{"formula": "Sr2YFe2AlO7", "sg": "Ima2", "xc": "r2SCAN+U", "remark": "without LO-TO splitting", "highest Γ-point phonon frequency [cm-1]": 819}
{"formula": "SrRh2P2", "sg": "I4/mmm", "xc": "r²SCAN", "volume per atom [A^3/atom]": 18.4}
{"formula": "Co", "sg": "Fm-3m", "case": "Co 2p core level, reference: CoTe2, in space group 164", "xc": "r²SCAN", "binding energy EB (EF = 0) [eV]": 778.61, "core-level binding energy shift [eV]": 0.55, "core-level shift in the initial-state approximation [eV]": 1.03, "screening contribution to ΔEB [eV]": -0.47}
{"formula": "Mg2ZnN2", "sg": "C2/m", "case": "conduction-band electrons", "xc": "r2SCAN + spin-orbit coupling", "remark": "The undoped crystal's own electrons and holes change the coefficient by 10 μV/K or more up to 10¹⁸ per cm³ at 900 K, and the second set's often at heavier doping and lower temperature too. Those values hang on the gap, and on giving electrons and holes the same relaxation time. r2SCAN usually makes a gap too narrow. HSE06 gives these bands a gap of 1.71 eV", "thermopower at 300 K for a doping level of 1e+18 cm⁻³ [μV K⁻¹]": -303, "thermopower at 300 K for a doping level of 1e+19 cm⁻³ [μV K⁻¹]": -129, "thermopower at 300 K for a doping level of 1e+20 cm⁻³ [μV K⁻¹]": -35}